MgZn3O4 (P-4m2), +3% uniaxial strain along [110] by PBEsol => atomic volume 11.8 Å^3/atom
Ca6SnBiN2 (Fm-3m) by r2SCAN => atomic volume 23.3 Å^3/atom